py-sc-fermi, on r2SCAN's energies with HSE06's band edges predicts that Ba2ZnAs2 [Ibam] (remark: for the dopant alone) has a Fermi level relative to the VBM at 700 K of 0.25 eV and a log₁₀(p/cm⁻³) at 700 K of 19.0.